Relaxed structures from a DFT study of interstitial O near the interface of amorphous Al2O3 on amorphous SiO2

They can include metastable forms and reference structures, such as a clean host or a free molecule. Learned potentials proposed many of the starting structures, and made any amorphous part.

A periodic cell (Al104O297Si70, charge -1, net moment 1 μB), relaxed in HSE06:
471
Lattice="11 11 0 -11 11 0 0 0 24.3453" pbc="T T T"
Al 2.149 8.852 0.019
Al 2.379 2.688 0.115
Al 5.371 12.005 0.056
Al 2.497 13.905 0.068
Al 2.148 19.778 0.063
O 0.77 1.997 0.244
O -7.111 9.253 0.211
Al -5.369 12.171 0.182
O 0.98 13.03 0.23
O 2.95 6.031 0.344
Si 6.994 7.374 0.26
Si -4.002 7.495 0.324
O 3.97 8.889 0.279
O -7.661 12.171 0.263
O 3.035 17.227 0.335
Si -2.233 5.243 0.437
O 4.102 13.178 0.424
Si -2.259 16.171 0.455
Al -5.221 15.585 0.647
Al 5.902 15.883 0.646
O -9.218 10.408 0.743
O 2.188 10.547 0.653
O -5.957 13.779 0.711
Al -0.618 2.904 0.824
Al 0.504 11.384 0.842
Al -0.48 13.893 0.804
Al 0.197 0.375 0.86
O -3.444 4.409 1.173
O 5.981 6.494 1.166
Al -1.21 7.796 1.216
O 7.996 8.293 1.23
O -3.486 15.361 1.205
Al -1.246 18.777 1.174
O -5.023 6.593 1.26
O -2.965 8.368 1.267
O -1.245 12.388 1.265
O 9.531 12.435 1.26
Al -7.495 10.682 1.387
O 1.815 8.104 1.599
Al 3.696 10.175 1.573
O -1.534 17.056 1.644
O 2.646 3.361 1.749
O -1.529 6.086 1.657
O 5.1 11.228 1.686
O -5.844 11.348 1.733
O 2.594 14.573 1.74
O 1.847 19.073 1.657
Al 2.373 6.439 1.91
Al 2.398 17.441 1.942
Al 4.145 13.897 2.134
O 5.366 15.107 2.108
Al -6.725 14.114 2.317
O -0.148 3.544 2.395
O -0.107 14.604 2.368
O -5.684 15.508 2.411
Al -2.456 12.302 2.535
O -0.524 19.573 2.502
O -0.498 8.516 2.589
O 0.521 10.878 2.587
O -10.67 10.981 2.634
Al 8.48 12.226 2.629
Al 1.208 20.375 2.74
O 1.166 5.511 2.788
Al 7.345 9.049 2.821
O 7.44 10.814 2.766
O -3.485 10.895 2.769
Al 5.408 6.643 2.908
Al -3.593 9.151 2.868
Al 1.21 9.233 2.87
O 1.203 16.564 2.899
Al -3.925 4.126 3.018
Al -0.701 5.172 2.961
Al -5.597 6.83 3
O 5.784 8.357 2.995
O -8.017 10.189 3.035
O 7.056 13.27 3.046
O -3.888 13.354 3.036
Al -0.668 16.221 2.965
Al 1.522 3.682 3.103
O -5.146 8.471 3.094
Al 1.513 14.709 3.15
Al -3.858 15.226 3.077
O 3.611 6.544 3.237
O 3.02 9.931 3.165
Al -5.057 11.941 3.243
Al 5.894 11.859 3.229
O 3.658 17.522 3.237
O 4.376 12.968 3.61
O -2.287 4.43 3.683
O -6.545 13.07 3.709
O -2.199 15.43 3.713
O 1.62 13.031 3.896
Al 0.231 0.998 4.043
O 1.607 2.061 3.96
O -4.689 5.604 3.963
Al 0.277 11.927 3.976
O -1.443 12.412 3.991
O -2.583 8.437 4.096
O 8.387 8.442 4.084
O 9.478 12.396 4.07
O -4.496 16.719 4.067
O -0.809 6.264 4.322
Al -0.81 7.999 4.335
O -0.826 17.349 4.302
Al -0.801 19.088 4.258
O 2.769 4.124 4.354
O 2.744 15.098 4.411
O 0.966 19.682 4.408
O 0.964 8.571 4.51
Al -7.168 10.4 4.559
O -5.455 10.894 4.647
Al 3.835 10.321 4.667
O 5.526 10.849 4.669
Al 3.059 5.79 4.788
Al 3.012 16.783 4.767
Al -7.871 13.397 4.992
Al 3.118 13.368 4.976
Al -1.899 5.21 5.332
Al -1.858 16.27 5.335
Al -1.626 13.418 5.434
O -0.12 14.276 5.449
Al -1.685 2.367 5.527
O -0.189 3.246 5.488
O -7.454 8.902 5.5
O 0.213 10.923 5.487
O -10.784 10.977 5.531
O 3.555 8.842 5.612
O -8.007 11.594 5.597
O 2.959 11.558 5.596
O 4.429 5.734 5.835
Al -4.814 5.969 5.781
Al -3.128 8.241 5.79
Al 7.911 8.282 5.798
O 4.366 16.739 5.839
Al -4.745 17.009 5.835
Al 1.858 19.417 5.86
O -3.025 6.417 5.992
Al 1.874 8.353 5.957
O -2.678 3.698 6.088
O 2.001 6.613 6.12
O -3.047 10.067 6.101
O 7.964 10.083 6.125
O -2.625 14.726 6.076
O -2.917 17.481 6.13
O 1.973 17.674 6.065
O -4.918 7.764 6.163
O 6.133 7.779 6.217
O -1.179 8.344 6.193
Al -4.512 11.086 6.192
Al 6.492 11.069 6.21
O -1.138 19.434 6.157
Al -1.338 10.465 6.444
Al 9.695 10.429 6.484
Al -9.393 11.2 6.595
Al 1.574 11.17 6.599
O -4.424 12.728 6.571
O 6.548 12.717 6.553
O -0.729 5.489 6.717
O -7.504 14.035 6.682
O 3.496 13.99 6.681
O -0.662 16.503 6.696
Al -6.303 8.621 6.799
O 9.42 12.23 6.843
O -1.551 12.266 6.759
Al 4.733 8.583 6.881
Al -0.034 14.935 7.032
Al -0.06 3.937 7.055
O 6.055 15.638 7.051
O -4.888 15.654 7.078
O -5.417 10.06 7.234
Al -3.884 14.216 7.165
Al 7.054 14.209 7.17
Al 4.343 4.585 7.28
O -9.295 9.54 7.305
O 1.686 9.526 7.349
O 5.584 10.059 7.267
Al 4.292 15.585 7.276
Al -1.204 6.925 7.603
Al -1.236 17.918 7.57
O 1.266 1.483 7.732
O 1.509 4.26 7.697
O 1.249 12.475 7.713
O 1.531 15.273 7.678
Al 1.824 5.965 7.828
Al 1.795 17.001 7.758
Al 2.497 2.848 8.248
O -0.9 10.5 8.179
O 10.146 10.477 8.223
Al 2.488 13.842 8.247
O 3.52 5.886 8.34
Al -0.513 12.332 8.332
O 3.474 16.893 8.335
Al -0.501 1.321 8.362
O -0.894 3.124 8.411
O -0.88 14.13 8.387
O 0.429 17.976 8.445
O 0.445 6.966 8.459
O -2.252 8.124 8.522
O -7.011 8.765 8.456
O 4.003 8.769 8.516
O -2.241 19.138 8.519
O -2.314 5.705 8.747
O -2.279 16.71 8.762
Al -8.578 9.387 8.975
Al 2.432 9.392 9.007
Al -5.307 9.603 8.963
Al 5.717 9.625 9
O -3.639 14.314 8.968
O 7.316 14.31 8.967
O -6.748 14.637 8.977
O 4.219 14.639 8.98
Al -2.082 9.719 9.216
Al 8.942 9.72 9.248
O -3.697 10.386 9.306
O 7.326 10.399 9.339
Al -2.06 4.061 9.352
Al -3.273 7.011 9.413
Al -2.022 15.066 9.357
Al -3.25 18.018 9.417
O -4.796 7.927 9.63
O 6.224 7.934 9.635
O -5.958 11.102 9.706
O 5.059 11.129 9.722
Al -5.172 14.662 9.84
O 1.931 2.744 9.944
O -8.585 10.855 9.949
O 1.903 13.744 9.938
Al 5.79 14.658 9.854
O 2.42 10.867 9.956
Al 3.711 5.345 10.125
Al 3.668 16.35 10.12
O -0.174 1.043 10.197
O 1.749 5.463 10.192
Al 0.668 6.883 10.237
O -0.183 12.035 10.171
O 1.723 16.462 10.226
Al 0.656 17.886 10.218
O 1.889 8.215 10.295
O 1.884 19.216 10.275
O -5.388 16.3 10.4
O 5.585 16.298 10.404
Al -4.35 11.629 10.503
Al 6.666 11.647 10.532
O -1.492 9.869 10.824
Al -9.42 12.246 10.8
Al 1.566 12.247 10.797
O -1.283 4.166 10.904
O 9.511 9.882 10.864
O -2.726 12.215 10.903
O 8.286 12.232 10.943
O -1.223 15.16 10.903
O -3.233 6.748 11.143
O 4.002 6.88 11.108
Al -6.994 10.815 11.088
Al 4.014 10.834 11.096
O -5.091 13.405 11.1
O 5.91 13.411 11.123
O -3.222 17.756 11.148
O 3.986 17.881 11.104
Al -5.162 6.971 11.223
Al 5.857 6.975 11.224
O -0.688 7.253 11.19
Si -1.366 11.414 11.192
Si 9.646 11.427 11.226
O -0.686 18.26 11.199
Al 1.533 3.964 11.286
Al 1.498 14.962 11.293
Si 2.926 7.985 11.606
Si 2.905 18.983 11.598
O 3.334 4.161 11.683
O 3.308 15.144 11.688
O -7.345 9.324 11.873
O 3.675 9.329 11.862
O -5.204 10.904 11.931
O 5.798 10.909 11.947
O -7.91 11.992 12.032
O 3.082 11.996 12.039
Si -1.957 7.074 12.15
O 0.946 2.372 12.189
O 0.922 13.35 12.188
O -3.41 14.969 12.236
Si -1.951 18.075 12.163
O -3.433 3.978 12.307
Si -1.853 4.291 12.409
Si -1.831 15.285 12.397
O 0.92 4.948 12.622
Si -4.565 13.947 12.594
Si 6.416 13.944 12.628
O -0.845 11.619 12.707
O 10.184 11.64 12.734
O 0.903 15.918 12.659
O 1.981 18.359 12.745
O 2.006 7.373 12.762
O -5 7.741 12.802
O 6.001 7.734 12.809
O -1.748 5.756 13.056
O -1.748 16.746 13.054
O -2.438 8.239 13.158
O -2.441 19.227 13.184
Si -0.203 2.026 13.318
Si 3.716 4.024 13.276
Si -0.232 12.996 13.309
O -5.683 14.852 13.335
Si 3.685 15.011 13.281
O -1.259 3.208 13.417
O -1.28 14.188 13.413
O 5.284 14.834 13.357
Si -4.922 11.23 13.489
Si 6.062 11.223 13.511
O -4.152 12.671 13.5
O 6.829 12.665 13.532
Si 1.666 5.984 13.568
Si 1.658 16.978 13.57
Si -7.765 12.104 13.665
Si 3.21 12.095 13.673
Si -3.936 8.394 13.812
Si 7.056 8.384 13.829
O 3.097 5.311 14.041
O -7.885 13.684 13.984
O 3.079 13.674 13.996
O 3.09 16.311 14.042
O -4.132 10 14.12
O 6.851 9.989 14.139
O -6.362 11.495 14.168
O 4.613 11.482 14.178
O -8.891 11.191 14.362
O 2.077 11.171 14.35
O 0.732 6.423 14.785
O 0.141 12.724 14.848
O 0.745 17.435 14.796
O 0.197 1.774 14.854
O -3.985 7.726 15.285
O 6.989 7.709 15.299
Si -9.912 11.623 15.543
Si 1.068 11.608 15.543
O 0.224 21.399 16.09
Si 0.036 6.504 16.219
O 0.239 10.391 16.158
Si 0.099 17.499 16.251
O -1.162 5.433 16.425
O -0.581 7.981 16.465
O -1.108 16.44 16.46
O -0.49 18.976 16.53
O -9.047 12.24 16.738
O 1.96 12.286 16.68
Si -4.115 7.809 16.887
Si 6.88 7.787 16.904
O 1.168 6.181 17.309
O -5.546 7.198 17.324
Si -0.289 9.346 17.272
O 1.253 17.166 17.311
Si -0.224 20.381 17.262
O 5.456 7.165 17.361
O -3.907 9.383 17.356
O 7.108 9.363 17.363
O 8.203 12.129 17.519
O -3.135 6.714 17.562
O -2.812 12.152 17.579
O -3.114 17.708 17.562
O 1.61 3.611 17.694
Si -2.113 5.487 17.741
O 1.771 14.631 17.747
Si -2.076 16.499 17.763
O -2.751 3.974 17.88
O -7.813 8.118 17.882
O 3.169 8.065 17.893
O -2.707 14.987 17.908
O 9.489 9.932 18.037
Si 1.875 2.082 18.094
O -1.552 9.942 18.063
Si -3.03 10.572 18.097
Si 8.015 10.553 18.064
Si 1.98 13.08 18.062
Si 1.857 5.099 18.266
O 3.438 5.476 18.264
Si 4.219 6.911 18.338
Si 1.941 16.129 18.315
Si -6.742 6.999 18.357
O 0.764 9.029 18.435
O 3.508 16.55 18.373
O 0.862 20.209 18.428
Si -2.897 13.503 18.548
Si 8.051 13.474 18.488
O 3.409 12.858 18.785
Si 2.258 8.861 18.948
Si -8.649 8.986 18.939
O -7.722 12.982 18.892
O -1.224 5.977 19.012
O -1.197 16.999 19.035
O 0.763 1.387 19.076
O 2.886 10.317 19.103
O -7.911 10.398 19.076
O 0.879 12.408 19.068
O 6.543 13.261 19.073
O -4.383 13.344 19.197
O -3.722 10.814 19.558
O 7.4 10.807 19.552
O 1.122 5.122 19.716
O 1.165 16.162 19.738
O -1.935 2.349 19.77
Si 3.461 11.614 19.824
O -1.82 13.373 19.778
O 4.636 7.08 19.905
O -6.275 7.273 19.898
Si -7.578 11.724 19.905
Si 6.406 11.988 20.082
O 4.963 11.323 20.198
Si -4.571 12.065 20.19
Si -0.32 5.595 20.304
O 2.294 8.033 20.337
Si -0.277 16.642 20.322
O 2.374 19.188 20.348
O -6.089 11.636 20.413
Si 0.778 1.198 20.707
Si 0.934 12.252 20.697
Si -1.32 2.978 21.145
O -1.308 4.561 21.061
Si 3.588 7.418 21.112
Si -7.3 7.641 21.117
O -8.674 11.892 21.104
O 2.489 11.969 21.088
Si -1.18 13.995 21.147
O -1.217 15.582 21.104
O 0.242 2.585 21.316
O -0.025 11.132 21.32
O 10.777 11.1 21.307
O 0.398 13.645 21.277
O 0.065 17.719 21.437
O 0.026 6.616 21.474
O 6.653 12.576 21.544
O -4.119 12.546 21.637
O 3.239 6.142 22.011
O 4.25 8.599 21.999
O -6.667 8.862 21.973
O -0.951 8.861 21.956
O 3.428 17.365 22.049
O -1.118 19.843 22.011
O -2.121 2.479 22.453
Si -0.865 10.368 22.483
Si 9.887 10.376 22.47
O 8.371 10.933 22.535
O -1.882 13.412 22.467
Si 0.03 7.752 22.594
O -2.38 10.881 22.625
Si 0.001 18.823 22.595
Si 7.714 12.391 22.73
Si -3.043 12.335 22.802
O 1.518 8.296 22.906
O 1.471 19.426 22.894
O 2.551 15.104 23.207
O 2.674 3.848 23.256
Si 4.948 9.173 23.305
Si -6.013 9.41 23.326
O 5.097 10.748 23.272
O -5.583 10.922 23.327
Si 3.492 16.4 23.349
Si 3.472 5.247 23.354
O -5.936 16.006 23.499
O 6.321 8.365 23.563
O 5.033 15.909 23.554
O -4.763 8.417 23.653
O -3.121 6.329 23.927
O -0.186 10.388 23.946
O -3.042 17.268 23.883
O -0.574 7.376 24.042
O -0.542 21.444 23.96
O 6.943 12.648 24.119
O -0.506 18.363 24.05
O -1.181 4.229 24.209
O -3.7 12.58 24.238
O -1.188 15.17 24.236

A periodic cell (Al104O297Si70, charge -2), relaxed in HSE06:
471
Lattice="11 11 0 -11 11 0 0 0 24.3453" pbc="T T T"
Al 2.154 8.828 0.012
Al 2.486 2.569 0.113
Al 5.369 11.989 0.054
Al 2.503 13.895 0.075
Al 2.143 19.726 0.098
O -7.142 9.262 0.191
O -7.532 12.137 0.164
Al -5.597 12.232 0.156
O 0.983 13.028 0.234
O 0.816 1.97 0.274
O 2.944 6.044 0.337
Si 7.008 7.382 0.256
Si -4.003 7.482 0.321
O 3.973 8.882 0.278
O 3.05 17.182 0.339
Si -2.219 5.227 0.44
O 4.103 13.162 0.435
Si -2.229 16.19 0.473
O 2.177 10.532 0.64
Al 5.917 15.871 0.647
Al -5.187 15.601 0.673
Al -0.564 2.899 0.824
Al 0.494 11.381 0.832
O -5.826 13.912 0.8
Al -0.476 13.901 0.803
Al 0.186 0.369 0.873
O -9.319 10.284 0.861
O -3.431 4.391 1.175
O 5.999 6.52 1.17
Al -1.217 7.787 1.216
O 8.005 8.304 1.228
Al -1.236 18.797 1.168
O -5.008 6.574 1.27
O -2.966 8.363 1.26
Al -7.532 10.756 1.317
O -1.255 12.405 1.255
O 9.527 12.458 1.25
O -3.444 15.407 1.258
O 1.822 8.102 1.6
Al 3.685 10.171 1.565
O -1.521 6.075 1.66
O 5.103 11.207 1.68
O 2.602 14.572 1.746
O -1.479 17.073 1.651
O 1.851 19 1.684
O 2.687 3.337 1.751
O -5.85 11.348 1.757
Al 2.388 6.438 1.912
Al 2.426 17.398 1.954
Al 4.153 13.892 2.141
O 5.377 15.096 2.108
Al -6.676 14.178 2.332
O -0.127 3.536 2.407
O -0.081 14.62 2.358
Al -2.463 12.317 2.527
O -5.668 15.618 2.481
O -0.52 19.622 2.473
O -0.494 8.509 2.583
O 0.517 10.875 2.578
Al 8.494 12.226 2.626
O -10.711 11.033 2.662
Al 1.236 20.434 2.659
O 1.177 5.511 2.779
Al 7.349 9.043 2.822
O 7.445 10.812 2.757
O -3.467 10.905 2.778
Al 5.431 6.6 2.922
Al -3.594 9.165 2.859
Al 1.209 9.23 2.861
Al -3.912 4.114 3.018
Al -0.68 5.163 2.962
Al -5.574 6.818 3.003
O 5.806 8.325 3.034
O -8.017 10.232 3.005
O 7.059 13.262 3.044
Al -0.631 16.236 2.983
O 1.246 16.547 2.975
Al 1.558 3.678 3.082
O -5.127 8.455 3.114
O -3.861 13.377 3.075
Al -3.821 15.242 3.107
O 3.613 6.568 3.25
O 3.019 9.937 3.162
Al 5.907 11.846 3.218
Al -5.058 11.962 3.215
Al 1.526 14.69 3.167
O 3.691 17.492 3.234
O 4.383 12.948 3.607
O -2.275 4.423 3.687
O -6.51 13.128 3.731
O -2.146 15.425 3.74
O 1.631 13.013 3.9
O 1.623 2.08 3.98
O -4.675 5.588 3.974
Al 0.28 11.921 3.967
O -1.428 12.427 3.978
Al 0.225 1.044 4.062
O -2.576 8.448 4.089
O 8.408 8.47 4.087
O 9.457 12.406 4.089
O -4.414 16.736 4.12
Al -0.774 19.138 4.228
O -0.804 6.263 4.318
Al -0.809 7.999 4.329
O -0.825 17.395 4.294
O 2.775 4.146 4.363
O 2.777 15.071 4.418
O 0.976 19.732 4.371
O 0.964 8.578 4.507
Al -7.163 10.427 4.518
O -5.449 10.919 4.637
Al 3.844 10.32 4.659
O 5.536 10.845 4.668
Al 3.007 16.771 4.747
Al 3.076 5.805 4.789
Al -7.849 13.416 4.987
Al 3.136 13.354 4.981
Al -1.903 5.216 5.325
Al -1.846 16.311 5.334
Al -1.617 13.459 5.399
O -0.093 14.289 5.44
Al -1.702 2.367 5.546
O -0.193 3.219 5.508
O -7.444 8.925 5.471
O 0.217 10.926 5.484
O -10.784 11.012 5.547
O 3.561 8.847 5.612
O -7.986 11.61 5.596
O 2.972 11.553 5.603
O 4.449 5.748 5.841
Al -4.817 5.975 5.783
Al -3.128 8.252 5.778
Al 7.933 8.308 5.796
O 4.36 16.737 5.834
Al 1.867 19.441 5.815
Al -4.722 17.027 5.862
O -3.023 6.426 5.994
Al 1.878 8.361 5.951
O 1.976 17.694 6.034
O -2.684 3.711 6.098
O 2.01 6.623 6.12
O -3.046 10.082 6.093
O 7.97 10.1 6.138
O -2.605 14.758 6.091
O -4.918 7.771 6.163
O 6.153 7.794 6.234
O -1.181 8.341 6.189
Al -4.514 11.108 6.174
Al 6.495 11.08 6.209
O -2.874 17.521 6.182
O -1.118 19.47 6.157
Al -1.345 10.5 6.426
Al 9.709 10.439 6.488
Al -9.376 11.216 6.585
Al 1.577 11.174 6.596
O -4.414 12.742 6.593
O 6.54 12.73 6.553
O -0.727 5.489 6.71
O -1.541 12.3 6.734
O 3.504 13.984 6.694
O -7.493 14.052 6.691
O -0.633 16.522 6.686
Al -6.302 8.648 6.774
Al 4.742 8.593 6.877
O 9.403 12.237 6.868
Al -0.029 14.946 7.023
Al -0.06 3.938 7.057
O -4.873 15.672 7.103
O 6.049 15.653 7.066
O -5.408 10.076 7.225
Al -3.865 14.231 7.17
Al 7.045 14.22 7.173
Al 4.353 4.596 7.282
O -9.283 9.549 7.286
O 1.688 9.53 7.349
O 5.583 10.074 7.269
Al 4.284 15.596 7.273
Al -1.241 17.936 7.547
Al -1.206 6.933 7.584
O 1.277 1.488 7.739
O 1.507 4.267 7.702
O 1.251 12.479 7.711
O 1.537 15.285 7.672
Al 1.787 17.02 7.717
Al 1.826 5.971 7.817
Al 2.498 2.856 8.245
O -0.913 10.523 8.163
O 10.159 10.484 8.231
Al 2.485 13.85 8.246
O 3.518 5.893 8.34
Al -0.514 12.347 8.317
O 3.457 16.906 8.328
Al -0.495 1.327 8.362
O -0.888 3.131 8.421
O -7.005 8.777 8.441
O -0.869 14.144 8.386
O 0.433 17.986 8.436
O 0.445 6.966 8.454
O -2.246 8.129 8.52
O 4.01 8.774 8.516
O -2.231 19.149 8.524
O -2.316 5.709 8.743
O -2.264 16.719 8.768
Al -5.308 9.608 8.949
Al -8.578 9.389 8.957
Al 2.436 9.394 9.003
Al 5.721 9.632 8.998
O -3.624 14.322 8.977
O 7.311 14.314 8.971
O -6.742 14.652 8.989
O 4.21 14.66 8.991
Al -2.083 9.727 9.201
Al 8.947 9.731 9.246
Al -2.062 4.066 9.349
O -3.698 10.388 9.306
O 7.328 10.408 9.342
Al -3.271 7.017 9.406
Al -2.009 15.077 9.359
Al -3.237 18.027 9.416
O -4.795 7.931 9.625
O 6.232 7.94 9.636
O -5.959 11.102 9.705
O 5.06 11.133 9.725
Al -5.16 14.67 9.84
O 1.938 2.748 9.946
O -8.586 10.852 9.946
O 1.903 13.748 9.939
Al 5.786 14.668 9.857
O 2.42 10.868 9.958
Al 3.715 5.342 10.121
Al 3.659 16.356 10.109
O -0.173 1.05 10.203
O 1.751 5.465 10.2
Al 0.669 6.883 10.229
O -0.186 12.043 10.163
O 1.72 16.464 10.243
Al 0.658 17.889 10.204
O 1.891 8.216 10.292
O 1.885 19.221 10.269
O -5.379 16.305 10.406
O 5.584 16.305 10.407
Al -4.352 11.627 10.501
Al 6.666 11.653 10.533
O -1.485 9.871 10.808
Al -9.418 12.247 10.795
Al 1.563 12.25 10.793
O -1.295 4.172 10.906
O 9.509 9.888 10.868
O -2.73 12.212 10.907
O 8.284 12.239 10.949
O -1.218 15.157 10.91
O -3.229 6.754 11.137
O 4.006 6.881 11.104
Al -7 10.811 11.082
Al 4.013 10.834 11.097
O -5.087 13.409 11.101
O 5.909 13.418 11.127
O -3.215 17.76 11.148
O 3.982 17.886 11.097
Al -5.165 6.977 11.212
Al 5.862 6.978 11.219
O -0.681 7.255 11.194
Si -1.365 11.415 11.183
Si 9.645 11.434 11.227
O -0.677 18.26 11.202
Al 1.538 3.966 11.287
Al 1.499 14.964 11.299
Si 2.928 7.983 11.602
Si 2.9 18.984 11.594
O 3.338 4.162 11.687
O 3.307 15.142 11.696
O -7.351 9.325 11.878
O 3.675 9.328 11.861
O -5.208 10.905 11.929
O 5.799 10.913 11.949
O -7.911 11.992 12.03
O 3.081 11.993 12.045
Si -1.956 7.078 12.145
O 0.947 2.373 12.19
O 0.922 13.346 12.189
O -3.407 14.97 12.245
Si -1.944 18.076 12.162
O -3.438 3.985 12.322
Si -1.857 4.296 12.412
Si -1.828 15.284 12.402
O 0.922 4.944 12.627
Si -4.565 13.947 12.595
Si 6.413 13.947 12.633
O -0.844 11.614 12.699
O 10.18 11.644 12.737
O 0.904 15.908 12.676
O 1.982 18.355 12.745
O 2.012 7.371 12.762
O -5.002 7.745 12.793
O 6.005 7.737 12.805
O -1.749 5.762 13.056
O -1.744 16.746 13.056
O -2.44 8.242 13.154
O -2.436 19.225 13.187
Si -0.203 2.029 13.317
Si 3.717 4.023 13.279
Si -0.233 12.99 13.307
O -5.682 14.851 13.34
Si 3.682 15.011 13.287
O -1.258 3.214 13.418
O -1.28 14.182 13.416
O 5.28 14.83 13.368
Si -4.926 11.229 13.487
Si 6.064 11.224 13.512
O -4.155 12.67 13.502
O 6.83 12.666 13.534
Si 1.669 5.983 13.568
Si 1.658 16.978 13.576
Si -7.769 12.101 13.662
Si 3.211 12.094 13.679
Si -3.94 8.395 13.805
Si 7.06 8.384 13.827
O 3.098 5.31 14.046
O -7.885 13.682 13.984
O 3.076 13.672 14.004
O -4.135 10 14.117
O 6.854 9.989 14.138
O 3.091 16.312 14.051
O -6.367 11.491 14.168
O 4.616 11.483 14.182
O -8.898 11.19 14.358
O 2.085 11.17 14.367
O 0.732 6.424 14.783
O 0.136 12.711 14.846
O 0.748 17.438 14.804
O 0.19 1.772 14.855
O -3.998 7.721 15.275
O 6.985 7.706 15.296
Si -9.914 11.624 15.543
Si 1.064 11.601 15.551
O 0.23 21.4 16.105
Si 0.031 6.501 16.215
O 0.24 10.378 16.159
Si 0.084 17.502 16.252
O -1.164 5.427 16.419
O -0.593 7.975 16.458
O -1.119 16.438 16.456
O -0.514 18.98 16.516
O -9.043 12.254 16.725
O 1.935 12.283 16.7
Si -4.127 7.805 16.878
Si 6.875 7.782 16.902
O 1.164 6.192 17.307
O -5.558 7.196 17.318
Si -0.291 9.333 17.273
O -3.907 9.378 17.343
O 1.228 17.177 17.326
Si -0.24 20.376 17.266
O 5.451 7.161 17.36
O 7.099 9.359 17.357
O -3.146 6.707 17.545
O 8.187 12.13 17.516
O -2.801 12.144 17.576
O -3.121 17.702 17.559
O 1.615 3.624 17.684
Si -2.123 5.483 17.731
O 1.748 14.638 17.737
Si -2.086 16.488 17.762
O -2.767 3.972 17.866
O -7.823 8.118 17.88
O 3.183 8.086 17.907
O -2.72 14.978 17.899
O 9.473 9.938 18.034
Si 1.875 2.094 18.083
O -1.553 9.93 18.062
Si -3.03 10.565 18.092
Si 7.997 10.555 18.062
Si 1.946 13.089 18.077
Si 1.85 5.109 18.267
O 3.429 5.488 18.267
Si 4.219 6.918 18.348
Si 1.918 16.131 18.32
Si -6.755 6.995 18.354
O 0.76 9.005 18.434
O 3.487 16.549 18.366
O 0.833 20.17 18.435
Si -2.915 13.493 18.547
Si 8.033 13.477 18.484
O 3.372 12.866 18.804
Si -8.671 8.971 18.943
O -7.725 12.981 18.879
O -1.238 5.976 19.002
Si 2.252 8.856 18.966
O -1.21 16.983 19.036
O 0.752 1.412 19.056
O 2.846 10.323 19.139
O -7.967 10.399 19.06
O 0.839 12.435 19.085
O 6.522 13.265 19.062
O -4.413 13.319 19.159
O -3.725 10.802 19.547
O 7.363 10.809 19.541
O 1.105 5.128 19.711
O 1.144 16.143 19.744
O -1.953 2.362 19.765
Si 3.422 11.627 19.85
O -1.861 13.379 19.795
O 4.641 7.069 19.913
O -6.282 7.258 19.892
Si -7.597 11.716 19.89
Si 6.378 11.996 20.079
O 4.93 11.344 20.209
Si -4.592 12.048 20.17
Si -0.337 5.606 20.301
O 2.296 8.007 20.34
Si -0.297 16.628 20.332
O 2.369 19.168 20.347
O -6.104 11.59 20.371
Si 0.767 1.218 20.689
Si 0.883 12.262 20.716
Si -1.333 2.988 21.141
O -1.325 4.573 21.059
Si 3.587 7.388 21.125
Si -7.299 7.627 21.121
O -8.689 11.905 21.086
O 2.443 11.987 21.106
O -1.252 15.584 21.115
Si -1.246 13.994 21.183
O 0.231 2.604 21.301
O -0.073 11.127 21.312
O 10.754 11.121 21.262
O 0.335 13.639 21.318
O 0.054 17.715 21.434
O 0.002 6.643 21.457
O 6.64 12.588 21.535
O -4.156 12.555 21.604
O 3.235 6.111 22.017
O 4.245 8.577 22.007
O -6.666 8.845 21.963
O -0.996 8.869 21.974
O 3.436 17.34 22.044
O -1.092 19.86 21.982
O -2.134 2.484 22.444
Si 9.885 10.395 22.441
Si -0.92 10.383 22.49
O 8.358 10.932 22.491
O -1.969 13.424 22.493
Si 0.008 7.769 22.592
O -2.43 10.899 22.639
Si 0.008 18.832 22.585
Si 7.706 12.388 22.716
Si -3.143 12.336 22.83
O 1.497 8.315 22.894
O 1.485 19.402 22.904
O 2.573 15.075 23.196
O 2.731 3.809 23.294
Si 4.951 9.163 23.305
Si -6.022 9.409 23.325
O 5.085 10.741 23.261
O -5.539 10.894 23.307
Si 3.51 16.375 23.345
Si 3.494 5.224 23.375
O 5.053 15.888 23.549
O -5.906 16.058 23.521
O 6.336 8.374 23.555
O -4.797 8.372 23.653
O -3.113 6.313 23.933
O -0.217 10.404 23.941
O 10.449 10.495 23.924
O -3.019 17.276 23.893
O -0.575 7.374 24.043
O -0.522 18.385 24.034
O 6.938 12.632 24.107
O -1.159 4.221 24.213
O -3.84 12.589 24.229
O -1.171 15.185 24.235
